DFT results

| compound | space group | theory | result |
|---|---|---|---|
| CaAg₂Ge₂ | I4/mmm | r2SCAN meta-GGA | Fermi-level DOS projected onto Ca 3d orbitals (per eV per Ca atom) 0.20; Fermi-level DOS projected onto Ag 4d orbitals (per eV per Ag atom) 0.073; Fermi-level DOS projected onto Ge 4s orbitals (per eV per Ge atom) 0.036; Fermi-level DOS projected onto Ge 4p orbitals (per eV per Ge atom) 0.39 |
| SrMg₅Ge₃ | Cmcm | r2SCAN meta-GGA | Fermi-level DOS projected onto Sr 4d orbitals (per eV per Sr atom) 0.018; Fermi-level DOS projected onto Ge 4s orbitals (per eV per Ge atom) 0.001; Fermi-level DOS projected onto Ge 4p orbitals (per eV per Ge atom) 0.063 |
| Ti₅PdPt₂ | P4̄m2 | r2SCAN meta-GGA | Fermi-level DOS projected onto Ti 3d orbitals (per eV per Ti atom) 0.92; Fermi-level DOS projected onto Pd 4d orbitals (per eV per Pd atom) 0.22; Fermi-level DOS projected onto Pt 5d orbitals (per eV per Pt atom) 0.22 |
| Sc₃Ga₃Si | Imm2 | r2SCAN meta-GGA | Fermi-level DOS projected onto Sc 3d orbitals (per eV per Sc atom) 0.92; Fermi-level DOS projected onto Ga 4s orbitals (per eV per Ga atom) 0.019; Fermi-level DOS projected onto Ga 4p orbitals (per eV per Ga atom) 0.22; Fermi-level DOS projected onto Si 3p orbitals (per eV per Si atom) 0.13 |